First-principles data

gaseous InMe2(NMe2)⁺, doublet, cation of: (dimethylamido)dimethylindium / ωB97X-D3(BJ) / Hirshfeld charge on the In atom 0.75 e / Hirshfeld charge on each methyl ligand -0.06 e / Hirshfeld charge on the dimethylamido ligand 0.37 e / Hirshfeld spin population on the In atom 0.03 / Hirshfeld spin population on each methyl ligand 0 / Hirshfeld spin population on the dimethylamido ligand 0.98
SiH3SiHSiH3/C54-TiSi2(111) (Si termination, Ti precoverage 17.6 nm⁻²), 1.36 nm² cell / rev-vdW-DF2 (remark: this method missed its lab check on clean surfaces; an adsorbed state may be short-lived) / formation energy (against SiH4(g) and H2(g)) -2.73 eV / change in adsorption energy from the clean surface (positive if weaker) -1.99 eV
model 2 of an amorphous HfO2 film on amorphous SiO2, O atom (bonded to 3 Hf at 2.04 to 2.22 Å; 6.1 Å into the amorphous HfO2 from the interface) in a stack / hybrid DFT (HSE06) (remark: one small model of the interface) / intrinsic-atomic-orbital (IAO) charge of O (ground state) -0.78 e
diamond cubic elemental silicon (No. 227), Hf interstitial (Hf_i), charge +2, spin 1, about C3v symmetry, nucleus: Si with 4 Si at 2.35 to 2.36 Å, 5.96 Å from the atom with the most spin, mean of 3 alike / PBEsol on HSE06 geometries (remark: the ground state is unsure; the isotropic part lacks core polarization) / isotropic ²⁹Si hyperfine coupling a -7.67 MHz / axial ²⁹Si hyperfine coupling b (A∥ = a + 2b) -0.35 MHz
Al2O3 glass, reaction Al-O + H2 → Al-H + H-O of one molecule with one Al-O bond, at one 1.78 Å bond picked as typical, with the attacked Al bonded to 5 O, and the leaving O to 3 Al at angles of 129° and 136° to the bond / transition-state theory on r2SCAN+rVV10 (remark: not checked against measurements; a learned potential made the glass; other bonds change too; the search is unsure in glasses with a metal; rough, as the saddle's unstable mode wasn't resolved; the attacked bond doesn't fully break; a higher saddle may lie on the way; no tunnelling or back reaction) / log10 of the rate constant in s⁻¹ (once the molecule is beside the bond, 400 °C) -8.4 / log10 of the rate per bond in s⁻¹ (in equilibrium with the gas at 1 bar, 400 °C) -16.9 / log10 of the rate constant in s⁻¹ (once the molecule is beside the bond, 900 °C) 0.2 / log10 of the rate per bond in s⁻¹ (in equilibrium with the gas at 1 bar, 900 °C) -7.1
a single Al adatom on bare MgO(100), unreacted with the surface / HSE06+D3(BJ)//r2SCAN+rVV10 (remark: the same calculation in r2SCAN+rVV10 missed its lab check) / binding energy against the free atom (positive if bound) 1.52 eV
the gas-phase reaction SiI3N(CH3)2 → CH3NCH2 + SiHI3 / PBE0-D3(BJ) (remark: not checked against measurements) / reaction enthalpy at 298 K 172.5 kJ/mol / reaction entropy at 298 K and 1 bar 166 J/(mol K)
amorphous In-Ga oxide (In:Ga = 1:1), Ga atom (bonded to 4 O; 3.50 Å from the defect) at an O vacancy (charge +2; the missing O was bonded to 1 In and 2 Ga; nearest metals Ga at 1.9 Å, In at 2.5 Å, Ga at 2.7 Å, In at 3.4 Å and Ga at 3.5 Å) / LAK on r2SCAN geometries (remark: such values missed their lab check; a learned potential made the glass; includes a lasting rearrangement of the glass; the sign means little, as η is near 1) / quadrupole coupling C_Q of ⁷¹Ga 12.1 MHz